## CrWB2 (110) surface [I41md], 4.3 Å thick
HSE06 results
density of states within about 0.4 eV of the Fermi energy: 0.343 states/eV per atom

## Al4GaP4As [I-4], Sb_{P} defect, 1/16 substitution
r2SCAN results
a: 8.768 Å
lattice parameter c: 5.546 Å
mean dopant–neighbour distance over the 4 closest atoms: 2.586 Å
change in cell volume per atom: 1.808 %

## Co8Mo (110) surface [I4/mmm], 15.8 Å thick
PBEsol results
magnetic moment: 1.1 μB/atom

## Pt2YMg, (110) film, t ≈ 7 Å, outermost Mg atoms replaced with In
BEEF-vdW results
density of states within about 0.2 eV of the Fermi energy: 0.367 states/eV per atom

## AlGa3P3Sb [R3m], neutral P_{Ga} defect (next to 4 P), 32 atoms per supercell, pure elements as reference
r2SCAN results
remark: doubtful
defect formation enthalpy ΔHf: 2.7 eV

## ordered W0.5Mo0.5O3 [Pm], sheet, layer count 1
PBEsol results
remark: doubtful
valence band maximum below the vacuum level: 8.7 eV

## Ta4TiHf3Si4 [Amm2]
SG4 results
atomic volume: 17 Å³/atom

## Ga2CuS3Br [P1]
PET-OMAD-S (machine-learned potential) results
atomic volume: 21 Å³/atom